Calculated properties

crystal	system	theory	remark	result
adsorbed SiH3Cl on bare W(110)	molecular adsorption, coverage 0.88 nm⁻²	RPBE	at best metastable, as a reacted form is lower in r2SCAN+rVV10	length of the shortest adsorbate-to-surface Si-W bond 2.52 Å
N_2O≡Si dangling bond near the Si(001)/Si4O5N2 interface	1.9 Å into the amorphous Si4O5N2 from interface 1, total charge 0, reaction: Si• + HF → Si-F + H	DFT-r2SCAN	one path at one site in one model; the bonds that change differ from those named; the released atom ends up bonded, not free; may include a change elsewhere in the stack; not checked against measurements	forward reaction barrier 0.98 eV
Ge in place of one Si atom 1.4 Å below the Si-terminated NiSi2(111) surface	-	RPBE on rescaled rev-vdW-DF2 geometries	the same calculation in rev-vdW-DF2 missed its lab check on pure metals	Ge_Si defect formation energy with chemical potentials from solid Ge and solid Si 0.58 eV; energy change on moving the impurity to this site from an equivalent site 4.6 Å below the surface 0.13 eV
the reaction CH2C(O)O* + O* → CHC(O)O* + OH* on Ir(111)	-	harmonic transition-state theory on RPBE//rev-vdW-DF2	-	log10 of the forward rate constant in site⁻¹ s⁻¹ at 200 °C and unit coverages -2.3; log10 of the forward rate constant in site⁻¹ s⁻¹ at 300 °C and unit coverages 0.4; log10 of the forward rate constant in site⁻¹ s⁻¹ at 400 °C and unit coverages 2.3; log10(k_rev/s⁻¹) at 300 °C, per site at unit coverages 0.6
amorphous InGaZnO_x (In/Ga/Zn molar ratio 4/2/3)	In atom (bonded to 6 O; 3.57 Å from the defect) at interstitial H (charge -1; as H on metal; nearest metals In at 1.8 Å, Zn at 2.3 Å, In at 2.8 Å, Zn at 3.0 Å and Zn at 3.1 Å)	LAK on r2SCAN geometries	such values missed their lab check, which had only other elements; a learned potential made the glass; usually not the lowest form at this charge	nuclear quadrupole interaction constant C_Q(¹¹⁵In) -93 MHz
distorted cubic TaN(100) without adsorbates	O atom (bonded to Mo, and to Ta of the surface; one of 2 alike) of intact adsorbed MoO2Cl2, adsorbed at an areal density of 0.65/nm²	r2SCAN ΔSCF on r2SCAN+rVV10 geometries	its lab check passed, but had no case like this; the thin slab distorts; the surface is metastable, as it has a lower form; the slab is probably too thin, so it may be 0.4 eV off	O 1s core-level binding energy relative to E_F (calibrated against one experimental peak) 530.12 eV
asymmetric Σ3 [1-10] tilt boundary joining the (11 11 -4) and (1 1 16) planes of two body-centred cubic molybdenum grains	-	DFT-r2SCAN	-	r_max of interstitial sites (site centre to nearest nucleus) 2.12 Å
polar orthorhombic (Pca21) ZrO2 with Gd on 6.25% of the cation sites and compensating vacancies on 1.56% of the O sites	(001) film at -3% biaxial strain, one quasi-random Zr30Gd2O63 cell, uniform polarization reversal with oxygen crossing the cation planes, through Pbcm	DFT-PBEsol	not checked against measurements	ferroelectric switching energy barrier 111.4 meV per formula unit; energy offset of the reversed-polarization state from the starting state, without dopant migration 17.3 meV per formula unit; c-axis spontaneous polarization, half the polarization change on switching 69.6 μC/cm2